When an aluminum–nitrogen divacancy in AlN (in its lowest form at each charge) is calculated with HSE06 (remark: not checked against measurements), the algebraically smallest eigenvalue of P_ij, the elastic dipole tensor, in the 0 charge state (positive if the crystal expands) is 7.2 eV, the median of the three elastic dipole tensor eigenvalues for the defect with charge 0 (positive when the crystal tends to expand) is 12.0 eV and the largest eigenvalue of the defect force-dipole tensor at charge 0 (positive when the defect expands the lattice) is 14.6 eV.
When the reaction Ta(NMe2)5 → Ta(NMe2)4* + NMe2* (with one of the surface's OH pulled off it and onto the Ta, so that the unit has no bond to the surface; Ta(NMe2)5 = pentakis(dimethylamido)tantalum) on OH-terminated amorphous HfO₂ (6.7 OH nm⁻²) (1.19 nm² cell, gas at 10 Pa) is calculated with transition-state theory on ωB97M-V//r2SCAN+rVV10 (remark: r2SCAN+rVV10 missed its lab check on sticking probabilities; a lower, reacted state exists; one patch of a glass that a learned potential made; with estimated vibrations), the lg(k/s⁻¹) for the reaction starting from the adsorbed state, 250 °C is 3.7.
We ran DD-r2SCAN on a Be atom occupying an In lattice site in cubic In₂O₃ (on the In site with 6 O neighbours at a mean 2.19 Å, net spin 2 μB at charge +1 and 1 μB at charge 0) (remark: the same atoms are lower as another defect) and found that its donor level (1+/0) above E_v is 1.44 eV and its donor level (1+/0) below E_c is 2.08 eV.
When monolayer WS₂ on bilayer MoS₂ in the AbA CaC AbA stacking configuration (sites lettered from the bottom, anions in capitals, strained to a common lattice) is calculated with r2SCAN+rVV10 (remark: not checked against measurements), the interlayer gap d between layers 1 and 2 from the bottom, measured between facing atomic planes is 3.104 Å and the interlayer gap d between layers 2 and 3 from the bottom, measured between facing atomic planes is 3.123 Å.